r²SCAN+rVV10 run on orthorhombic CdTbCsSe3 in Cmcm, at 600 K finished: a-axis lattice thermal conductivity of a single 100 nm grain = 0.81 W/m-K, phonon thermal conductivity in the b direction inside one 100 nm grain = 0.27 W/m-K, intragrain lattice thermal conductivity along c for a grain size of 100 nm = 0.63 W/m-K
r2SCAN run on orthorhombic ScYGdSbO7 in Imma, at 300 K finished: a-axis lattice thermal conductivity of a single 100 nm grain = 1.9 W/m-K, phonon thermal conductivity in the b direction inside one 100 nm grain = 2.0 W/m-K, intragrain lattice thermal conductivity along c for a grain size of 100 nm = 1.7 W/m-K
r2SCAN run on monoclinic AgNa5Ge2S7 in C2/c finished: isochoric specific heat capacity (298 K) = 0.582 kJ/(kg K)
HSE06 run on LiTbO2 in Pnma, electrons finished: thermopower S with 1e+18 carriers/cm³ at 900 K = -705 μV/K, thermopower S with 1e+19 carriers/cm³ at 900 K = -507 μV/K, thermopower S with 1e+20 carriers/cm³ at 900 K = -312 μV/K, thermopower S with 1e+21 carriers/cm³ at 900 K = -141 μV/K
r²SCAN+U run on monoclinic MnB2O4 in C2/c, at 300 K finished: a-axis lattice thermal conductivity of a single 100 nm grain = 5.1 W/m-K, phonon thermal conductivity in the b direction inside one 100 nm grain = 8.0 W/m-K, intragrain lattice thermal conductivity along c for a grain size of 100 nm = 11 W/m-K
r2SCAN run on hexagonal Ni2CaSi in P6_3/mmc finished: slope of ω(P) for the highest-energy phonon = 5.2 cm-1/GPa, Grueneisen coefficient of the highest-lying vibrational mode = 1.12, minimum mode Grüneisen parameter γ_min (ω ≥ 50 cm-1) = 0.52, bulk modulus of elasticity = 83 GPa
HSE06+SOC run on tetragonal SnMgAg2S4 in P-42m, mobile holes (h⁺) finished: thermopower S with 1e+18 carriers/cm³ at 600 K = 703 μV/K, thermopower S with 1e+19 carriers/cm³ at 600 K = 505 μV/K, thermopower S with 1e+20 carriers/cm³ at 600 K = 312 μV/K, thermopower S with 1e+21 carriers/cm³ at 600 K = 150 μV/K
r2SCAN run on rhombohedral Gd4Si3S12 in R3c finished: Gd phonon band center = 93 cm-1, Si phonon band center = 394 cm-1, S phonon band center = 249 cm-1
r²SCAN+U run on Ba2Ni(BO3)2 in C2/m, at 300 K finished: median mean free path of heat-carrying phonons = 11 nm, thermal-conductivity-weighted median phonon group velocity = 2.5 km s⁻¹, median τph (heat carriers) = 4.0 ps
r²SCAN+rVV10 run on pentahydrite (MgSO4·5H2O) finished: avg. on-site spring constant k of Mg = 184 N/m, avg. on-site spring constant k of H = 268 N/m, avg. on-site spring constant k of S = 1259 N/m, avg. on-site spring constant k of O = 483 N/m
r2SCAN run on triclinic Ta3Bi7O18 in P1 finished: Frohlich constant for electrons = 2.44, binding energy of the electron polaron = 154 meV, electron polaron mass = 1.5 mₑ, mean polar LO phonon energy = 61 meV
r²SCAN+SOC run on MgZn2F6 in P42/mnm, electrons finished: thermopower S with 1e+18 carriers/cm³ at room temperature = -403 μV/K, thermopower S with 1e+19 carriers/cm³ at room temperature = -213 μV/K, thermopower S with 1e+20 carriers/cm³ at room temperature = -68 μV/K